Calculated properties

formula & symmetry & functional & result \\
\hline
yttrium manganese aluminum oxide (YMnAlO5) & Pbam, no. 55 & r2SCAN+U & largest spin moment within a sphere 2.57 μB; best other order less best altermagnet -6.3 meV per magnetic atom \\
TcI4 (technetium(IV) iodide) & P2/c, no. 13 & r2SCAN+rVV10 & largest spin moment within a sphere 2.07 μB \\